r2SCAN+rVV10 run on Mn2TaAs2F3 (Amm2) finished: V/N = 18 Å^3/atom
DFT (r2SCAN) run on BiF₃ (No. 82) finished: formation energy per atom = -2.6 eV atom⁻¹; vs experiment: BiF3 (phase not stated): formation enthalpy -900 kJ/mol (298 K)
DFT (r2SCAN) run on ScSi₂ (No. 63) finished: shear modulus G = 74 GPa, modulus of elasticity = 175 GPa
r2SCAN+rVV10 run on Cr₅As₃ (No. 62) finished: density = 6.47 g/cm^3, energy above the lowest-energy combination of other phases = 108 meV/atom, E_coh per atom = 3.69 eV atom⁻¹, density of states at the Fermi level = 0.54 per eV per atom
r2SCAN+rVV10, harmonic run on MgBeB₄H₁₆ (No. 81) finished: min. optical phonon freq. at Γ (DFT-r2SCAN, neg. if imag.) = 56 cm-1, maximum Γ-point phonon frequency ω_max (r²SCAN, no non-analytic term correction) = 2566 cm-1, lowest cell-doubling phonon frequency (r2SCAN, negative if imaginary) = -98 cm-1, max. imag. phonon freq. (r2SCAN, listed as negative, 0 if none) = -98 cm-1, maximum phonon wavenumber at the r2SCAN level = 2574 cm-1
r2SCAN+rVV10 run on WCl₃ (No. 148) finished: formation energy per atom = -1.0 eV atom⁻¹
DFT (r2SCAN) run on Hf₂BiCsO₆ (No. 31) finished: V/N = 15 Å^3/atom
DFT (r2SCAN) run on LiCs₃S₂ (No. 11) finished: formation energy per atom = -1.3 eV atom⁻¹
r2SCAN+rVV10 run on CsBF₄ (No. 141) finished: density = 3.24 g/cm^3, E_coh per atom = 5.01 eV atom⁻¹; vs experiment: CsBF4 (barite type, Pnma): density 3.305 g/cm³
DFT-PBE run on BeLiF₃ (No. 72) finished: formation energy per atom = -3.2 eV atom⁻¹; vs experiment: BeLiF3 (phase not stated): formation enthalpy -394.8 kcal/mol (298 K)
DFT (r2SCAN) run on VTaB₂ (No. 38) finished: density = 10.35 g/cm^3, energy above the lowest-energy combination of other phases = 30 meV/atom, E_coh per atom = 7.12 eV atom⁻¹, density of states at the Fermi level = 0.25 per eV per atom
DD-r2SCANH with spin-orbit coupling run on kyawthuite (BiSbO4) (C2/c) finished: excess of the smallest direct bandgap over the fundamental bandgap at the DD-r2SCANH level = 0.20 eV
DFT (r2SCAN) run on V4C2N (C2/c) finished: formation energy per atom = -0.8 eV atom⁻¹
DFT (r2SCAN) run on VCrC2 (R-3m) finished: site magnetic moment (max.) = 1.74 μ_B, saturation magnetisation μ_0M_s = 0.00 T, abs((N_↑ − N_↓)/(N_↑ + N_↓)) at EF = 0.0 %, min(E_non-FM) − EFM = -13 meV per magnetic atom
the RPA on formation and cohesion (on PBEsol's orbitals) run on B2 NiSi finished: compound formation energy from RPA total energies = -0.15 eV atom⁻¹; vs experiment: NiSi (Pnma): formation enthalpy -0.464 eV/atom (298 K)
DFT (r2SCAN) run on Pt₂KAs₂ (No. 11) finished: formation energy per atom = -0.5 eV atom⁻¹